Calculated properties

| formula | space group | system | theory | remark | ionization energy [eV] |
|---|---|---|---|---|---|
| CdBr2 | - | Tl substituting for Cd in a sheet, 1 in 12 | r2SCAN | - | 6.4 |
| CaZnAsCl | R-3m | sheet, 1L nanosheet | HSE06+D3 | - | 5.3 |
| SrPSe3 | P21/c | (110) surface, 9.2 Å film | PBEsol | - | 4.7 |
| ordered Hf0.75Ti0.25S1.25Se0.75 | Cm | sheet, number of layers: 2 | HSEsol | doubtful | 6.4 |
| CdCl2 | R-3m | sheet, 1L nanosheet | r2SCAN+D3(BJ) | - | 8.4 |
| La2GeI2 | R-3m | sheet, number of layers: 3 | rVV10 | - | 4.9 |
| CsY2TlSe4 | P-6m2 | (11-20) surface, 4.1 Å film | r2SCAN | - | 5.4 |
| ZrSnS4 | C2/m | sheet, 2 layers | TASK | - | 7.1 |